* B2 PdAl [Pm-3m, No. 221], substitutional cadmium on the aluminum site, 1 in 16: mBEEF substitutional energy 1.37 eV
* BaCa2Au2 [I4/mmm, No. 139], (100) facet, 7.2 Å film: DFT (r2SCAN) average distance from each atom to its closest neighbor 3.021 Å, geometric slab thickness excluding atomic radii 5.350 Å, closest atom–atom distance 2.745 Å